Calculations on Ta in Im-3m (+1% biaxial strain in the (111) plane, other dimensions held) with r2SCAN meta-GGA yield a mean nearest-neighbour distance of 2.862 Å, a shortest Ta nearest-neighbour distance of 2.862 Å and a largest Ta–ligand distance in the first coordination shell of 2.887 Å.
With r2SCAN+rVV10, we obtain for BiS2 in No. 12 an average volume per atom of 26.7 Å³/atom.
Calculations on YbI2 in No. 62 with r2SCAN meta-GGA yield a G_VRH of 10.22 GPa, an E_Hill of 25.95 GPa, a Hill-averaged Poisson ratio of 0.270, a polycrystalline longitudinal sound velocity of 2.298 km s⁻¹ and a vt (polycrystal) of 1.290 km s⁻¹.
With r2SCAN meta-GGA, we obtain for CuMoO4 in P4/nbm an electronic density of states near the Fermi level (within about 0.4 eV) of 0.524 states/eV per atom, a spin polarisation near the Fermi level of -87.10 % and a largest single-site spin moment (m_max) of 0.611 μB.
With PET-OMat-S (machine-learned potential), we obtain for Ti2Pt2In in P4/mbm a stiffness matrix element C44 of 66.03 GPa, a Hill-averaged Poisson ratio of 0.336, a polycrystalline longitudinal sound velocity of 4.412 km s⁻¹, a vt (polycrystal) of 2.194 km s⁻¹ and an elastic Debye temperature θD of 283.1 K.
With DFT (PBEsol), we obtain for orthorhombic La2CuO4 (shear strain of +2.25% between the [001] and [100] directions) a calculated band gap Eg of 0.00 eV.
Calculations on CaRh3Ge2 in No. 191 (uniaxially strained by -2% along [0001]) with DFT (PBEsol) (remark: doubtful: the k-mesh, or the interpolation on it, may be too coarse) yield an electronic density of states near the Fermi level (within about 0.2 eV) of 0.309 states/eV per atom.
Calculations on FeSbO4 in No. 109 (spins antiparallel between neighbouring (001) planes) with DFT (PBEsol) yield an average volume per atom of 11.0 Å³/atom.
With HSE06 hybrid DFT, we obtain for SnO2 in Fd-3m (-2.4% uniaxial strain along [110]) a calculated band gap Eg of 3.69 eV. In experiments on SnO2 (phase not stated), the band gap is 3.5 eV (approximate value, undoped n-type).
Calculations on RbGaAsH in No. 186 with MACE-MPA-0+D3(BJ) (machine-learned potential) yield a G_VRH of 20.35 GPa, an E_Hill of 50.70 GPa, a stiffness matrix element C11 of 65.65 GPa, a stiffness matrix element C12 of 27.56 GPa, a stiffness matrix element C13 of 17.74 GPa and a stiffness matrix element C33 of 47.94 GPa.
With MACE-MPA-0 (machine-learned potential), we obtain for RhNiP in No. 129 a G_VRH of 72.92 GPa, an E_Hill of 198.3 GPa, a stiffness matrix element C11 of 319.1 GPa, a stiffness matrix element C12 of 206.2 GPa, a stiffness matrix element C13 of 173.0 GPa and a stiffness matrix element C33 of 378.7 GPa.
With MACE-MPA-0 (machine-learned potential), we obtain for AcAgSO6 in No. 149 a lowest ω_opt(Γ) (< 0 if imaginary) of 68.72 cm⁻¹.